Simulation summary

## Be3CdS4 (space group No. 215)
PBEsol results
atomic volume: 16.6 Å^3/atom

## MgCdSe2 (space group No. 122)
HSE06 results
formation energy from the elements: -1.09 eV per atom

## Ca4ZnCu5In2 (space group No. 38), lattice fixed to that of Ca4ZnCu5Al2
HISS results
calculated E_gap: 0.00 eV

## NbW8 (space group No. 139)
MACE-MPA-0 (machine-learned potential) results
atomic volume: 16.2 Å^3/atom

## Li2CuAsS4 (space group No. 121)
r²SCAN results
reciprocal of the direction-averaged inverse hole effective mass: 1.228 mₑ

## SrLaPSe (space group No. 160)
PBEsol results
remark: without LO-TO splitting
highest phonon wavenumber at q = 0 (without LO–TO splitting): 241 cm-1

## beta-acetonitrile (C2H3N) (space group Cmc21), +4.5% uniaxial strain along [010]
r2SCAN+D3(BJ) results
calculated smallest valence-to-conduction band gap at the same k-point: 7.042 eV

## CoSn (space group No. 221), lattice fixed to that of CoAl
r²SCAN results
remark: doubtful
spin polarization near E_F: -52.75 %
elastic modulus C11: 412.5 GPa
largest on-site spin moment: 0.313 μB